DFT (LDA) run on copper aluminium diselenide (space group Amm2) finished: density of states within about 0.4 eV of the Fermi level = 0.197 states/eV per atom
DFT (r2SCAN) run on intermetallic NiAu3 (space group C2/m) (remark: doubtful: the average over energy may be far from the value at the Fermi level itself, and can even change the other way) finished: density of states within about 0.4 eV of the Fermi level = 0.697 states/eV per atom